Calculated properties

Task: estimate the GGA-PBEsol result for a substitutional La impurity at the Ba site in Ba4SrAu2O8 (space group I4/mmm) (sublattice concentration 1/12).
Answer: ΔE_sub -1.49 eV

Task: estimate the HSE06 hybrid DFT result for a substitutional Ga impurity at the In site in damiaoite (PtIn2) (sublattice concentration 1/16).
Answer: ΔE_sub 0.12 eV

Q: What does HSE06+D3(BJ) give for a substitutional Br impurity at the Se site (site 3 of 5) in TiSn4S5Se5 (space group P3m1) (sublattice concentration 1/15) (remark: doubtful: it includes the strain energy of another functional's geometry)?
A: The ΔE_sub is -0.03 eV.

Task: estimate the HSE06 hybrid DFT result for a substitutional Ir impurity at the Pb site (6-fold site) in red lead (Pb3O4) (sublattice concentration 1/12).
Answer: ΔE_sub 0.23 eV

Q: What does r2SCAN+SOC give for a substitutional Hg impurity at the Ag site in La2AgP2O (space group C2/m) (sublattice concentration 1/6)?
A: The ΔE_sub is 0.72 eV.

Q: What does vdW-DF2 give for a substitutional Ni impurity at the Ir site in BaIrO5 (space group P-1) (sublattice concentration 1/4) (remark: doubtful: it includes the strain energy of another functional's geometry)?
A: The ΔE_sub is 3.07 eV.

Q: What does r2SCAN+rVV10 give for Ni substituting for Pt in ScHfPt (space group Pnma) (1 in 8)?
A: The ΔE_sub is 1.93 eV.

Q: What does r2SCAN meta-GGA give for Sn substituting for Al (site 1 of 3) in TiAl2 (space group Cmmm) (1 in 24)?
A: The ΔE_sub is 0.92 eV.

Q: What does GAM give for Y substituting for Lu in M'-LuTaO4 (space group P2/c) (1 in 4) (remark: doubtful: it includes the strain energy of another functional's geometry)?
A: The ΔE_sub is -0.29 eV.

Task: estimate the r2SCAN+D3(BJ)-ATM result for a substitutional As impurity at the Se site (next to 1 Be) in MgBeSe2 (space group Cm) (sublattice concentration 1/24) (remark: doubtful: it includes the strain energy of another functional's geometry).
Answer: ΔE_sub 2.74 eV

Q: What does vdW-DF-cx give for a substitutional Ta impurity at the Ni site (site 1 of 2) in α-nickel molybdate (space group C2/m) (sublattice concentration 1/4) (remark: doubtful: it includes the strain energy of another functional's geometry)?
A: The ΔE_sub is -4.22 eV.

Q: What does r2SCAN meta-GGA give for a substitutional Ga impurity at the Hg site (9-fold site) in Ca5Hg3 (space group Fmmm) (sublattice concentration 1/12)?
A: The ΔE_sub is 0.24 eV.

Q: What does r2SCAN+SOC give for a substitutional Pt impurity at the Rh site (site 2 of 3) in La2Rh4AgAs3 (space group C222) (sublattice concentration 1/12) (remark: doubtful: it includes the strain energy of another functional's geometry)?
A: The ΔE_sub is 0.46 eV.

Task: estimate the SevenNet-0 (machine-learned potential) result for a substitutional Na impurity at the La site in double perovskite MgLa2GeO6 (sublattice concentration 1/8).
Answer: ΔE_sub 7.17 eV

Task: estimate the r2SCAN+rVV10 result for a substitutional F impurity at the O site (next to 2 Nb and 1 V) in VNbO4 (space group P2/c) (sublattice concentration 1/16) (remark: doubtful: it includes the strain energy of another functional's geometry).
Answer: ΔE_sub -0.26 eV

Task: estimate the GGA-PBEsol result for a substitutional Ta impurity at the Nb site in NbMo7 (space group R-3m) (sublattice concentration 1/4).
Answer: ΔE_sub -0.12 eV

Task: estimate the AM05 result for a substitutional Ta impurity at the Ti site in TiNiAl5 (space group R3m) (sublattice concentration 1/4) (remark: doubtful: it includes the strain energy of another functional's geometry).
Answer: ΔE_sub 0.28 eV

Q: What does DFT-LDA give for a substitutional P impurity at the Te site in Be2SeTe (space group I-42d) (sublattice concentration 1/16) (remark: doubtful: it includes the strain energy of another functional's geometry)?
A: The ΔE_sub is 1.08 eV.

Task: estimate the WC result for a substitutional Pb impurity at the Zn site in zinc-blende ZnS (space group F-43m) (sublattice concentration 1/16) (remark: doubtful: it includes the strain energy of another functional's geometry).
Answer: ΔE_sub 1.95 eV

Task: estimate the HSE06 hybrid DFT result for Zr substituting for La in La3HfBi5 (space group P63/mcm) (1 in 12).
Answer: ΔE_sub 2.49 eV

Task: estimate the HSE06 hybrid DFT result for a substitutional As impurity at the P site in PNO (space group P3_2) (sublattice concentration 1/18) (remark: doubtful: two programs disagree under PBEsol).
Answer: ΔE_sub 3.36 eV

Q: What does r2SCAN meta-GGA give for a substitutional In impurity at the Sn site (site 3 of 3) in Ni5Sn7 (space group I4mm) (sublattice concentration 1/21)?
A: The ΔE_sub is -0.45 eV.

Q: What does GGA-PBEsol give for Al substituting for Hg in Hg2Zn5Se7 (space group Imm2) (1 in 4)?
A: The ΔE_sub is -0.33 eV.

Q: What does GGA-PBEsol give for a substitutional Co impurity at the Ir site in Ti6IrPd (space group Pm-3) (sublattice concentration 1/4)?
A: The ΔE_sub is 1.73 eV.